With DFT-r2SCAN, we obtain for CoPN2 [Fdd2] a largest atomic moment of 1.82 μB, a magnetisation of 0.62 T and a lead of parallel spins over the best other order of 55 meV per magnetic atom.